Computed values

HSE06 hybrid DFT gives InAlP₂ in P3m1 (on the lattice of InAlAs2) a mean electron effective mass of 0.12 electron masses.
DFT (PBEsol) gives Ge₃Si in C2/m (+0.5% uniaxial strain along [100]) (remark: doubtful) a mean electron effective mass of 0.12 electron masses.
DFT-LDA gives CuBS2 in P21 (+0.75% uniaxial strain along [001]) (remark: doubtful) a mean electron effective mass of 1.01 electron masses.
r2SCAN meta-GGA predicts that Be₂SnGeAs₄ in I4̄ (remark: doubtful) has a mean electron effective mass of 0.32 electron masses.
In the lab, SnO2 (P42/mnm) shows an electron mass of 0.3 m_e (density-of-states). r2SCAN meta-GGA gives SnO₂ (tin dioxide) in Ama2 a mean electron effective mass of 0.49 electron masses.
DFT-LDA gives LiAgAl₂Se₄ in I4̄2m a mean electron effective mass of 0.18 electron masses.
r²SCAN+rVV10 gives ScInN₂ in P3m1 (-3.6% uniaxial strain along [0001]) a mean electron effective mass of 0.20 electron masses.
PBEsol+D3(BJ) gives Al₆Se₅S in P3m1 (at 1.5 GPa) a mean electron effective mass of 0.42 electron masses.
HSE06 hybrid DFT gives K₂InScI₆ in R3 a mean electron effective mass of 0.89 electron masses.
HSE06+D3(BJ) gives C₆H₉N₃S₂ in P2₁ (+3% biaxial strain in the (001) plane) a mean electron effective mass of 1.88 electron masses.
HLE16 gives KBa2O6I in R-3 (+0.8% uniaxial strain along [11-20]) a mean electron effective mass of 1.18 electron masses.
GLLB-SC predicts that Al₂S₃ (aluminum sulfide) in Cm has a mean electron effective mass of 0.51 electron masses.
DFT (PBEsol) gives Cu₂B₂S₃Se in P1 a mean electron effective mass of 0.43 electron masses.
DFT (PBEsol) gives Cd₃Mg₂Te₅ in R3m (+2.4% biaxial strain in the (0001) plane, other dimensions held) a mean electron effective mass of 0.09 electron masses.
r2SCAN meta-GGA predicts that Ba₃In₂O₆ in I4/mmm (+1.5% uniaxial strain along [100]) has a mean electron effective mass of 0.35 electron masses.
GAM gives C₁₈H₄Br₄N₄S₄ in P1̄ (remark: doubtful) a mean electron effective mass of 1.45 electron masses.